Crystal & Space group & Theory & Result \\
\hline
TaOs2Be & Fm-3m & DFT-r2SCAN & net magnetization 0.00 μ_B/atom \\
FeThI$_5$Br & P1, #1 & r2SCAN+U+rVV10 & computed minimum direct band gap 2.29 eV \\
Lu-Co-Al compound LuCoAl & P3m1, #156 & DFT-r2SCAN & net magnetization 0.35 μ_B/atom \\
KFe$_2$P$_4$ (potassium iron phosphide) & I4/mmm, #139 & DFT-r2SCAN & mean atomic volume 17.0 Å^3/atom \\